DFT (PBEsol) predicts that a (100) slab of Np2Ni2In intermetallic (P4/mbm, #127) (10.5 Å film) (remark: not the ground state) has an electronic density of states near the Fermi level (within about 0.2 eV) of 3.083 states/eV per atom and a spin polarisation of the electronic states near the Fermi level of 78.06 %.
DFT (PBEsol) predicts that a (101) slab of PtIn4 intermetallic (P4/nbm, #125) (8.5 Å film) has an electronic density of states near the Fermi level (within about 0.2 eV) of 0.504 states/eV per atom.